Computed values

compound; functional; remark; result
tetragonal AlInAs₂(001) [zincblende (100)] grown on cubic ZnSe(100), lattice match 2; r2SCAN+rVV10 with HSE06 band edges; not checked against measurements; "valence band lineup (film measured from the substrate) 0.48 eV; conduction band lineup (film measured from the substrate) -0.46 eV"
cubic Gd₂Sn₂O₇(110) grown on rhombohedral SrZrN₂(101̄4); r2SCAN+rVV10 with HSE06 band edges; 4f levels left out; "valence band lineup (film measured from the substrate) -3.39 eV; conduction band lineup (film measured from the substrate) 0.02 eV"
rhombohedral B(101̄1) grown on trigonal SnSe₂(0001); r2SCAN+rVV10 with HSE06 band edges; -; "valence band lineup (film measured from the substrate) 0.96 eV; conduction band lineup (film measured from the substrate) 1.74 eV"
I41/amd GdVO4(110) on Fm-3m PbSe(100); r2SCAN+rVV10 with HSE06 band edges; 4f levels left out; valence band lineup (film measured from the substrate) -4.08 eV
rhombohedral BaTiO₃(112̄0) grown on rhombohedral Bi₂Se₃(0001); r2SCAN+rVV10 with HSE06 band edges; -; valence band lineup (film measured from the substrate) -1.24 eV
orthorhombic Sb₂S₃(100) grown on cubic La₂O₃(110); r2SCAN+rVV10 with HSE06 band edges; -; "valence band lineup (film measured from the substrate) 1.04 eV; conduction band lineup (film measured from the substrate) -2.08 eV"
trigonal BaMg₂As₂(101̄1) grown on hexagonal SrTa₄O₁₁(112̄2); r2SCAN+rVV10 with HSE06 band edges; -; "valence band lineup (film measured from the substrate) 3.94 eV; conduction band lineup (film measured from the substrate) 0.61 eV"
cubic ZrO₂(111) grown on trigonal HfS₂(0001); r2SCAN+rVV10 with HSE06 band edges; -; "valence band lineup (film measured from the substrate) -0.42 eV; conduction band lineup (film measured from the substrate) 2.73 eV"
orthorhombic GeS(100) grown on orthorhombic SiSe₂(100); r2SCAN+rVV10 with HSE06 band edges; -; "valence band lineup (film measured from the substrate) 1.14 eV; conduction band lineup (film measured from the substrate) 0.17 eV"
orthorhombic Rb₂P₃(111) grown on tetragonal ZnF₂(110); r2SCAN+rVV10 with HSE06 band edges; -; "valence band lineup (film measured from the substrate) 5.58 eV; conduction band lineup (film measured from the substrate) 0.78 eV"
cubic CdS(110) grown on monoclinic ScAl₃N₄(010) [wurtzite (11-20)]; r2SCAN+rVV10 with HSE06 band edges; -; "valence band lineup (film measured from the substrate) 0.40 eV; conduction band lineup (film measured from the substrate) -2.53 eV"
Pna21 CdP2(100) on Fd-3m La2Zr2O7(110); r2SCAN+rVV10 with HSE06 band edges; -; "valence band lineup (film measured from the substrate) 2.43 eV; conduction band lineup (film measured from the substrate) -1.00 eV"